| Compound | Space group | Method | Result |
|---|---|---|---|
| KCu4F8 | C2/m, No. 12 | r²SCAN+U | K 3p orbital occupancy per atom 6.0; centroid of the occupied K 3p PDOS (E_F = 0) -13.60 eV; Cu 3d orbital occupancy per atom 9.3; centroid of the occupied Cu 3d PDOS (E_F = 0) -4.33 eV; F 2p orbital occupancy per atom 5.7; centroid of the occupied F 2p PDOS (E_F = 0) -5.88 eV |
| La3Sc7Pt4 | C2/m | DFT-r2SCAN | La 5d orbital occupancy per atom 2.5; centroid of the occupied La 5d PDOS (E_F = 0) -1.64 eV; La 4f orbital occupancy per atom 0.1; centroid of the occupied La 4f PDOS (E_F = 0) -1.64 eV; Sc 3d orbital occupancy per atom 1.8; centroid of the occupied Sc 3d PDOS (E_F = 0) -1.57 eV |
| NiGeSe | P21/c, No. 14 | DFT-r2SCAN | Se 4p orbital occupancy per atom 4.4; centroid of the occupied Se 4p PDOS (E_F = 0) -4.05 eV |
| BaRhIn5 | P4/mmm, No. 123 | DFT-r2SCAN | In 5p orbital occupancy per atom 2.0; centroid of the occupied In 5p PDOS (E_F = 0) -2.59 eV |
| Y5MgIn6 | Immm, No. 71 | DFT-r2SCAN | Y 4d orbital occupancy per atom 2.2; centroid of the occupied Y 4d PDOS (E_F = 0) -1.86 eV; In 5s orbital occupancy per atom 1.2; centroid of the occupied In 5s PDOS (E_F = 0) -5.71 eV; In 5p orbital occupancy per atom 2.3; centroid of the occupied In 5p PDOS (E_F = 0) -2.22 eV |
| Nb4CS5 | C2/m, No. 12 | DFT-r2SCAN | Nb 4d orbital occupancy per atom 4.0; C 2p orbital occupancy per atom 3.2; centroid of the occupied C 2p PDOS (E_F = 0) -5.25 eV; S 3p orbital occupancy per atom 4.5; centroid of the occupied S 3p PDOS (E_F = 0) -4.08 eV |
| LaMgPdCu | R3m, No. 160 | DFT-r2SCAN | Cu 3d orbital occupancy per atom 9.8; centroid of the occupied Cu 3d PDOS (E_F = 0) -3.11 eV |
| Ba2TiOF6 | Cc, No. 9 | DFT-r2SCAN | F 2p orbital occupancy per atom 5.7; occupied F 2p band center relative to the valence band maximum -2.12 eV |